Calculated properties

We ran r²SCAN on the (100) surface of IrPdGe₂ (space group #31) (3.6 Å thin film) and found that its mean distance to the nearest neighbour is 2.447 Å, its distance between the film's outermost nuclei is 2.548 Å and its shortest distance between two atoms is 2.447 Å.